Calculated properties

HSE06 hybrid DFT gives W_Al in gallium aluminum antimonide GaAlSb2 [P-4m2] (ordered alloy) a d_min(W–Sb), q = -1 of 2.61 Å and a W off-site displacement, q = -1 of 0.02 Å.